Calculated properties

Formula	Space group	Case	Method	Sb isomer shift relative to InSb [mm/s]	Nuclear quadrupole coupling constant of antimony [mm/s]	zz component of the Sb electric-field-gradient tensor in its principal axis system [×10²¹ V/m²]	Electric field gradient asymmetry η at the antimony nucleus
Cs2LiScSb2	Ibam	121Sb nuclear gamma resonance (NGR) spectrum	r²SCAN+rVV10	1.24	-4.24	9.67	0.25
AmZnSbO	P4/nmm	121Sb Mössbauer spectrum	r2SCAN	0.10	1.74	-3.96	0.00